Computed values

[MACE-MPA-0 (machine-learned potential)] hcp Co [P6_3/mmc, hexagonal]: bulk modulus K = 201 GPa; vs observed: bulk modulus 185 GPa (compressibility)
[SevenNet-l3i5 (machine-learned potential)] orthorhombic manganese indium boride (Mn2InB2) [Cmmm, orthorhombic]: bulk modulus K = 160 GPa
[GGA-PBE] rhombohedral Cl1 O3 Rb1 [R3m, rhombohedral], ε_[1-100] = +0.8%, uniaxial (remark: without LO-TO splitting): highest-frequency Γ mode without LO–TO splitting = 876 cm-1
[r²SCAN+rVV10] S1 Se1 Sn1, sheet, both in-plane lattice constants changed by +0.8%: calculated direct gap Eg,dir = 1.730 eV
[r²SCAN+rVV10] trigonal hafnium titanium vanadium nitride (HfTiVN3) [P-3m1, trigonal], ordered, space group P-3m1, 0% unlike pairs (remark: doubtful: it includes the strain energy of another functional's geometry): formation enthalpy = -1.75 eV per atom
[vdW-DF-cx] orthorhombic NaYIr5Au5 intermetallic [Cmm2, orthorhombic]: DOS near EF (about ±0.4 eV) = 0.698 states/eV per atom
[LAK] trigonal Ag1 Cl1 In1 P1 [P3m1, trigonal] (remark: doubtful: it includes the strain energy of another functional's geometry): formation enthalpy = -0.64 eV per atom
[GGA-PBEsol] Cs3AuTe [P63/mmc], at 1 GPa: mean atomic volume = 53.2 A^3/atom
[GGA-PBEsol] Rb2PtC2 [P-3m1], on the lattice of Cs2PtC2: calculated direct gap Eg,dir = 0.932 eV
[PBE+D3(BJ)] hexagonal ordered W0.5Mo0.5SSe [P-6m2, hexagonal]: effective mass of electrons = 0.62 m₀
[PBE+D3(BJ)] hexagonal ordered W0.25Mo0.75S2 [P-6m2, hexagonal], (0001)-plane biaxial strain: +2%, cell clamped out of plane: effective mass of electrons = 0.63 m₀
[GGA-PBE] cubic nickel antimonide (Ni3Sb) [Pm-3m, cubic]: mass density = 9.487 g/cm3, mean nearest-neighbour distance = 2.642 Å, a = 3.736 Å, smallest separation between any nickel atom and another atom = 2.642 Å
[GGA-PBE] monoclinic chromium platinum oxide (CrPtO2) [C2/m, monoclinic], (010) in-plane biaxial strain of +2% (remark: doubtful: the average over energy may be far from the value at the Fermi level itself, and can even change the other way): DOS near EF (about ±0.4 eV) = 0.206 states/eV per atom
[GGA-PBE] Mn3ZnN [Pm-3m] (remark: not the ground state): DOS near EF (about ±0.2 eV) = 0.839 states/eV per atom, spin polarisation near the Fermi level = -21.83 %, highest spin magnetic moment among all atomic sites = 1.438 μ_B; vs observed: ordered moment 0.617 μB (cubic, for Mn, 4.2 K, Mn I site)
[GGA-PBEsol] trigonal magnesium cadmium zinc sulfide (MgCd4ZnS6) [P3m1, trigonal]: lowest ω_opt(Γ) (< 0 if imaginary) = 26.22 cm-1, relative permittivity εr (electronic contribution, averaged over directions) = 5.797, isotropically averaged refractive index n(λ → ∞) = 2.408
[DFT-LDA] trigonal tantalum niobium carbide (TaNb2C3) [P-3m1, trigonal], ε_[0001] = +3.6%, uniaxial: DOS near EF (about ±0.2 eV) = 0.351 states/eV per atom